dissociative ionization of gas-phase SiF₃Br by electron impact to give SiF₂Br⁺ + F + 2e⁻ by PBE0-D3(BJ)//ωB97X-D3(BJ) (remark: not checked against measurements) => 0 K thermochemical limit for the reaction 15.04 eV
pristine W(110), 1-hexyne adsorbed, 1.13 nm² supercell by transition-state theory on rev-vdW-DF2//r2SCAN+rVV10 (remark: this method missed its lab check on desorption) => Arrhenius activation energy E_a,des for desorption of the intact molecule, T = 250 °C 4.59 eV, lg(k_des/s⁻¹), molecular desorption, T = 150 °C -35.4, lg(k_des/s⁻¹), molecular desorption, T = 250 °C -24.9, lg(k_des/s⁻¹), molecular desorption, T = 350 °C -17.8, lg(k_des/s⁻¹), molecular desorption, T = 450 °C -12.7
one Cd atom on free-standing pristine monolayer 1H-TaS2 by rev-vdW-DF2 (remark: the same calculation in r2SCAN+rVV10 missed its lab check) => binding energy at the most stable site, relative to the free atom (positive = bound) 0.51 eV, energy of the transition state for crossing the sheet, with the free atom as zero 3.79 eV, ΔE at the most stable site vs. bulk Cd 0.33 eV, E_f of the penetration transition state (μ_Cd = bulk Cd) 4.63 eV
gas-phase dissociative electron attachment e⁻ + CH2NH2 → CH2=NH + H⁻, parent molecule: aminomethyl radical by PBE0-D3(BJ)//ωB97X-D3(BJ) (remark: not checked against measurements) => 0 K thermochemical limit for the reaction 1.16 eV